| crystal | symmetry | method | energy of formation [eV per atom] |
|---|---|---|---|
| Li₂PdZnO₄ | P2/m | GGA-PBEsol | -1.36 |